Computed values

Task: estimate the collision-limit rate theory on CCSD(T)//ωB97X-D3(BJ) result for gas-phase ligand exchange between TaH₂(CH₃O)₃ and BH₃ to form TaH₃(CH₃O)₂ and BH₂OCH₃ (remark: not checked against measurements; no saddle was found, and the real rate may be far lower; the pair may be trapped as a complex).
Answer: decadic logarithm of an upper limit on the reaction rate constant in cm³ per molecule per second at 100 °C in the high-pressure limit -9.2, decadic logarithm of an upper limit on the reaction rate constant in cm³ per molecule per second at 200 °C in the high-pressure limit -9.2, decadic logarithm of an upper limit on the reaction rate constant in cm³ per molecule per second at 300 °C in the high-pressure limit -9.1 and decadic logarithm of an upper limit on the reaction rate constant in cm³ per molecule per second at 400 °C in the high-pressure limit -9.1

Task: estimate the collision theory for hard spheres 5 Å across result for the gas-phase oxidative addition Ru(chd)(CO)2 + GeH4 → RuH(GeH3)(chd)(CO)2 (chd: 1,3-cyclohexadiene) (remark: not checked against measurements; no saddle was found, and the real rate may be far lower; may be far slower at low pressure).
Answer: decadic logarithm of an upper limit on the reaction rate constant in cm³ per molecule per second at 100 °C in the high-pressure limit -9.5, decadic logarithm of an upper limit on the reaction rate constant in cm³ per molecule per second at 200 °C in the high-pressure limit -9.5, decadic logarithm of an upper limit on the reaction rate constant in cm³ per molecule per second at 300 °C in the high-pressure limit -9.4 and decadic logarithm of an upper limit on the reaction rate constant in cm³ per molecule per second at 400 °C in the high-pressure limit -9.4

Task: estimate the collision-limit rate theory on CCSD(T)//ωB97X-D3(BJ) result for the gas-phase formation of WH₄(O) and HF from WH₃(O)F and H₂ by protonolysis (remark: the same calculation in ωB97M-V missed its lab check on rates; no saddle was found, and the real rate may be far lower).
Answer: decadic logarithm of an upper limit on the reaction rate constant in cm³ per molecule per second at 100 °C in the high-pressure limit -33.7, decadic logarithm of an upper limit on the reaction rate constant in cm³ per molecule per second at 200 °C in the high-pressure limit -28.2, decadic logarithm of an upper limit on the reaction rate constant in cm³ per molecule per second at 300 °C in the high-pressure limit -24.6 and decadic logarithm of an upper limit on the reaction rate constant in cm³ per molecule per second at 400 °C in the high-pressure limit -22.1

Task: estimate the collision-limit rate theory on r2SCAN-D4//ωB97X-D3(BJ) result for gas-phase protolytic ligand exchange between InCl₃ and CH₃CH(CH₃)OH forming In(CH₃CH(CH₃)O)Cl₂ and HCl (remark: the same calculation in ωB97M-V missed its lab check on rates; no saddle was found, and the real rate may be far lower).
Answer: decadic logarithm of an upper limit on the reaction rate constant in cm³ per molecule per second at 100 °C in the high-pressure limit -20.6, decadic logarithm of an upper limit on the reaction rate constant in cm³ per molecule per second at 200 °C in the high-pressure limit -18.5, decadic logarithm of an upper limit on the reaction rate constant in cm³ per molecule per second at 300 °C in the high-pressure limit -17.2 and decadic logarithm of an upper limit on the reaction rate constant in cm³ per molecule per second at 400 °C in the high-pressure limit -16.3

Task: estimate the collision-limit rate theory on r2SCAN-D4//ωB97X-D3(BJ) result for the gas-phase ligand exchange MnCp2 + AlCl3 → MnCpCl + AlCpCl2 (remark: not checked against measurements; no saddle was found, and the real rate may be far lower; a ground state's spin is unsure; one step's saddle wasn't found in DFT; the pair may be trapped as a complex).
Answer: decadic logarithm of an upper limit on the reaction rate constant in cm³ per molecule per second at 100 °C in the high-pressure limit -9.7, decadic logarithm of an upper limit on the reaction rate constant in cm³ per molecule per second at 200 °C in the high-pressure limit -9.6, decadic logarithm of an upper limit on the reaction rate constant in cm³ per molecule per second at 300 °C in the high-pressure limit -9.6 and decadic logarithm of an upper limit on the reaction rate constant in cm³ per molecule per second at 400 °C in the high-pressure limit -9.5